DFT results

HSE06 on r²SCAN+rVV10 geometries gives the nonpolar orthorhombic Pbcn polymorph of HfO2 at an Sr cation fraction of 3.12% and a compensating O-vacancy site fraction of 1.56% (stress-free, Hf31SrO63 SQS supercell, one configuration) (remark: not checked against measurements) a highest filled level relative to the polar Pca21 phase's (aligned at the anions) of -0.24 eV and a lowest empty level relative to the polar Pca21 phase's (aligned at the anions) of -0.22 eV. HSE06 on r²SCAN+rVV10 geometries gives Y/Ta co-doped tetragonal Hf0.5Zr0.5O2 (P42/nmc) with 6.25% Y and 6.25% Ta on the cation sites (stress-free, Hf14Zr14Y2Ta2O64 SQS supercell, one configuration) (remark: not checked against measurements) a highest filled level relative to the polar Pca21 phase's (aligned at the anions) of -0.16 eV and a lowest empty level relative to the polar Pca21 phase's (aligned at the anions) of 0.04 eV. HSE06 on r²SCAN+rVV10 geometries gives Al/Ta co-doped orthorhombic Pbcn Hf0.5Zr0.5O2 with 12.5% Al and 12.5% Ta on the cation sites (stress-free, Hf12Zr12Al4Ta4O64 SQS supercell, one configuration) (remark: not checked against measurements) a highest filled level relative to the polar Pca21 phase's (aligned at the anions) of -0.20 eV and a lowest empty level relative to the polar Pca21 phase's (aligned at the anions) of -0.07 eV. HSE06 on r²SCAN+rVV10 geometries predicts that monoclinic (P21/c) ZrO2 with Ta on 3.12% of cation sites and N on 1.56% of anion sites (stress-free, Zr31TaO63N SQS supercell, one configuration) (remark: not checked against measurements) has a highest filled level relative to the polar Pca21 phase's (aligned at the anions) of -0.06 eV and a lowest empty level relative to the polar Pca21 phase's (aligned at the anions) of -0.19 eV. HSE06 on r²SCAN+rVV10 geometries gives monoclinic (P21/c) HfO2 with V on 12.5% of the cation sites and N on 6.25% of the anion sites (stress-free, one quasi-random Hf28V4O60N4 cell) (remark: not checked against measurements) a highest filled level relative to the polar Pca21 phase's (aligned at the anions) of 0.05 eV and a lowest empty level relative to the polar Pca21 phase's (aligned at the anions) of -0.19 eV. HSE06 on r²SCAN+rVV10 geometries predicts that the antipolar Pbca polymorph of ZrO2 co-substituted with gadolinium (12.5% of metal sites) and titanium (6.25% of metal sites) and compensated by oxygen vacancies (3.12% of oxygen sites) (stress-free, Zr26Gd4Ti2O62 SQS supercell, one configuration) (remark: not checked against measurements; the polar phase is strongly distorted; 4f levels left out) has a highest filled level relative to the polar Pca21 phase's (aligned at the anions) of -0.05 eV and a lowest empty level relative to the polar Pca21 phase's (aligned at the anions) of -0.16 eV. HSE06 on r²SCAN+rVV10 geometries predicts that P42/nmc-phase ZrO2 with 3.12% Gd and 3.12% Ga cation substitution, compensated by vacancies on 1.56% of the O sites (stress-free, Zr30GdGaO63 SQS supercell, one configuration) (remark: not checked against measurements; 4f levels left out) has a highest filled level relative to the polar Pca21 phase's (aligned at the anions) of -0.17 eV and a lowest empty level relative to the polar Pca21 phase's (aligned at the anions) of 0.37 eV. HSE06 on r²SCAN+rVV10 geometries gives HfO2 + 12.5 at.% Er (cation basis), orthorhombic Pbca, antipolar, with 3.12% of O sites empty to balance the dopant charge (stress-free, Hf28Er4O62 SQS supercell, one configuration) (remark: not checked against measurements; 4f levels left out) a highest filled level relative to the polar Pca21 phase's (aligned at the anions) of -0.08 eV and a lowest empty level relative to the polar Pca21 phase's (aligned at the anions) of -0.04 eV. HSE06 on r²SCAN+rVV10 geometries predicts that HfO2:La,Nb (3.12 and 3.12 cat%, respectively) in the monoclinic P21/c phase (stress-free, Hf30LaNbO64 SQS supercell, one configuration) (remark: not checked against measurements) has a highest filled level relative to the polar Pca21 phase's (aligned at the anions) of -0.01 eV and a lowest empty level relative to the polar Pca21 phase's (aligned at the anions) of -0.08 eV. HSE06 on r²SCAN+rVV10 geometries predicts that non-polar orthorhombic (Pbcn) HfO2 with W on 12.5% of the cation sites and charge-compensating vacancies on 6.25% of the cation sites (stress-free, Hf26W4O64 SQS supercell, one configuration) (remark: not checked against measurements) has a highest filled level relative to the polar Pca21 phase's (aligned at the anions) of -0.26 eV and a lowest empty level relative to the polar Pca21 phase's (aligned at the anions) of 0.01 eV. HSE06 on r²SCAN+rVV10 geometries gives Y/Ta co-doped orthorhombic Pbcn HfO2 with 6.25% Y and 6.25% Ta on the cation sites (stress-free, Hf28Y2Ta2O64 SQS supercell, one configuration) (remark: not checked against measurements) a highest filled level relative to the polar Pca21 phase's (aligned at the anions) of -0.36 eV and a lowest empty level relative to the polar Pca21 phase's (aligned at the anions) of 0.16 eV. HSE06 on r²SCAN+rVV10 geometries gives the antipolar Pbca polymorph of ZrO2 co-substituted with aluminum (3.12% of metal sites) and yttrium (3.12% of metal sites) and compensated by oxygen vacancies (1.56% of oxygen sites) (stress-free, Zr30AlYO63 SQS supercell, one configuration) (remark: not checked against measurements) a highest filled level relative to the polar Pca21 phase's (aligned at the anions) of -0.12 eV and a lowest empty level relative to the polar Pca21 phase's (aligned at the anions) of 0.06 eV. HSE06 on r²SCAN+rVV10 geometries predicts that orthorhombic Pbca (antipolar) HfO2 doped with Si at a 6.25% cation-site fraction and made O-deficient by uncompensated vacancies on 3.12% of O sites (stress-free, Hf30Si2O62 SQS supercell, one configuration) (remark: not checked against measurements) has a highest filled level relative to the polar Pca21 phase's (aligned at the anions) of -0.40 eV and a lowest empty level relative to the polar Pca21 phase's (aligned at the anions) of -0.41 eV. HSE06 on r²SCAN+rVV10 geometries predicts that monoclinic (P21/c) HfO2 with Zr on 25% of the cation sites, with the dopants filling adjacent cation planes in turn, normal to the polar phase's b axis (stress-free, Hf24Zr8O64 cell) (remark: not checked against measurements) has a highest filled level relative to the polar Pca21 phase's (aligned at the anions) of 0.04 eV and a lowest empty level relative to the polar Pca21 phase's (aligned at the anions) of -0.24 eV. HSE06 on r²SCAN+rVV10 geometries gives ZrO2 + 6.25 at.% Ga (cation basis), orthorhombic Pbca, antipolar, with 1.56% of O sites empty to balance the dopant charge (stress-free, Zr30Ga2O63 SQS supercell, one configuration) (remark: not checked against measurements) a highest filled level relative to the polar Pca21 phase's (aligned at the anions) of -0.02 eV and a lowest empty level relative to the polar Pca21 phase's (aligned at the anions) of 0.04 eV. HSE06 on r²SCAN+rVV10 geometries predicts that tetragonal P42/nmc HfO2 with Si substituting 6.25% of the cations (stress-free, Hf30Si2O64 SQS supercell, one configuration) (remark: not checked against measurements; the tetragonal cell is distorted, and is tetragonal only on average) has a highest filled level relative to the polar Pca21 phase's (aligned at the anions) of -0.07 eV and a lowest empty level relative to the polar Pca21 phase's (aligned at the anions) of 0.09 eV. HSE06 on r²SCAN+rVV10 geometries predicts that tetragonal (P42/nmc) Hf0.5Zr0.5O2 with La on 12.5% of the cation sites, Ce on 6.25% of the cation sites and compensating vacancies on 3.12% of the O sites (stress-free, one quasi-random Hf13Zr13La4Ce2O62 cell) (remark: not checked against measurements; the polar phase is strongly distorted; the tetragonal cell is distorted, and is tetragonal only on average) has a highest filled level relative to the polar Pca21 phase's (aligned at the anions) of 0.05 eV and a lowest empty level relative to the polar Pca21 phase's (aligned at the anions) of 0.17 eV. HSE06 on r²SCAN+rVV10 geometries gives tetragonal (P42/nmc) ZrO2 with Te on 6.25% of the cation sites (stress-free, one quasi-random Zr30Te2O64 cell) (remark: not checked against measurements) a highest filled level relative to the polar Pca21 phase's (aligned at the anions) of -0.11 eV and a lowest empty level relative to the polar Pca21 phase's (aligned at the anions) of 0.06 eV. HSE06 on r²SCAN+rVV10 geometries gives HfO2:Y,F (antipolar Pbca, Y = 3.12% of cations, F = 1.56% of anions) (stress-free, Hf31YO63F SQS supercell, one configuration) (remark: not checked against measurements) a highest filled level relative to the polar Pca21 phase's (aligned at the anions) of -0.12 eV and a lowest empty level relative to the polar Pca21 phase's (aligned at the anions) of -0.20 eV. HSE06 on r²SCAN+rVV10 geometries predicts that monoclinic (P21/c) ZrO2 with Ga on 12.5% of cation sites and F on 6.25% of anion sites (stress-free, Zr28Ga4O60F4 SQS supercell, one configuration) (remark: not checked against measurements) has a highest filled level relative to the polar Pca21 phase's (aligned at the anions) of -0.03 eV and a lowest empty level relative to the polar Pca21 phase's (aligned at the anions) of -0.23 eV. HSE06 on r²SCAN+rVV10 geometries gives the nonpolar orthorhombic Pbcn polymorph of HfO2 at an B cation fraction of 6.25% and a compensating O-vacancy site fraction of 1.56% (stress-free, Hf30B2O63 SQS supercell, one configuration) (remark: not checked against measurements) a highest filled level relative to the polar Pca21 phase's (aligned at the anions) of -0.16 eV and a lowest empty level relative to the polar Pca21 phase's (aligned at the anions) of -0.11 eV. HSE06 on r²SCAN+rVV10 geometries predicts that non-polar orthorhombic (Pbcn) HfO2 with La on 12.5% of the cation sites and Ta on 12.5% of the cation sites (stress-free, one quasi-random Hf24La4Ta4O64 cell) (remark: not checked against measurements; the polar phase is strongly distorted) has a highest filled level relative to the polar Pca21 phase's (aligned at the anions) of -0.17 eV and a lowest empty level relative to the polar Pca21 phase's (aligned at the anions) of 0.01 eV. HSE06 on r²SCAN+rVV10 geometries predicts that Cr-doped tetragonal (P42/nmc) ZrO2 with Cr on 12.5% of cation sites and compensating vacancies on 3.12% of O sites (stress-free, Zr28Cr4O62 SQS supercell, one configuration) (remark: not checked against measurements; the tetragonal cell is distorted, and is tetragonal only on average) has a highest filled level relative to the polar Pca21 phase's (aligned at the anions) of 0.19 eV and a lowest empty level relative to the polar Pca21 phase's (aligned at the anions) of -0.32 eV.